First-principles data

CH3-terminated amorphous SiO2 (4.1 Si-CH3 nm⁻²), surface O atom (bonded to 2 Si, and to Al of the adsorbate; 2.3 Å below the adsorbate-free surface's top heavy atom) beside intact adsorbed AlMe2(OiPr), areal coverage of 0.69 per square nanometer | r2SCAN on r2SCAN+rVV10 geometries (remark: one small patch, and a learned potential made the glass) | initial-state Bader charge of O (no core hole) -1.65 e | q_Bader(O) with the core hole (hole charge included) -0.96 e